First-principles data

crystal  symmetry  case  method  remark  result
rhombohedral ZnCd2Mg2Te5  R3m  -  PET-MAD-S 1.6 (machine-learned potential)  -  volume 27 Å³/atom
GaAl4PAs4  R3m  on the lattice of InAl4PAs4  r2SCAN  -  mean electron effective mass 0.12 m_e
Mg4NiPtS8  C2/m  +1.6% uniaxial strain along [100], other dimensions held  r2SCAN  -  mean distance to the nearest neighbour 2.382 Å; shortest distance from S to its first shell of neighbours 2.305 Å; longest distance from S to its first shell of neighbours 2.615 Å
Sc2ZrTaN4  P2/m  +2.25% uniaxial strain along [001]  r2SCAN  -  volume 11 Å³/atom
hexagonal GaZnLa  P63mc  -  PBEsol  -  density 6.821 g/cm³; mean distance to the nearest neighbour 2.793 Å; lattice constant a 4.512 Å; lattice constant c 7.568 Å; mean distance from the Ga site to its 3 nearest neighbours 2.646 Å
NbCu7  Fm-3m  +0.8% biaxial strain in the (001) plane  PBEsol  doubtful: a missing or small moment may come from starting with too little spin, or none  density of states within about 0.2 eV of the Fermi level 1.016 states/eV per atom; largest spin moment on one atom 0.000 μB
tetragonal In8As7Sb  P-4m2  -  PET-OMAD-S (machine-learned potential)  -  elastic constant C44 33.23 GPa; Poisson's ratio (Hill average) 0.292; Vickers hardness (empirical estimate) 3.700 GPa; longitudinal speed of sound in a polycrystal 3.859 km/s; transverse speed of sound in a polycrystal 2.092 km/s; elastic Debye temperature 226.2 K
monoclinic Na5HF4  C2/m  +1% (010) biaxial strain  HSE06+BSE  -  binding energy of the lowest direct exciton 1.899 eV; energy of the lowest bright exciton 4.689 eV; refractive index at 589 nm with excitons 1.525
tetragonal Fe5ZrNb4  P4/mmm  pressure: 6 GPa  WC  -  density of states within about 0.2 eV of the Fermi level 0.866 states/eV per atom; spin polarisation near the Fermi level 59.89 %; largest spin moment on one atom 1.215 μB
monoclinic Mg4Hg2S2Te3Se  Cm  -  r2SCAN  -  volume 29 Å³/atom
tetragonal CoMnS2  P-4m2  -  rev-vdW-DF2  -  density of states within about 0.2 eV of the Fermi level 0.693 states/eV per atom; mean Fermi velocity 2.134 10⁵ m/s
monoclinic AlCo3WZr2Ge2  Pm  -  r2SCAN  doubtful  volume 15 Å³/atom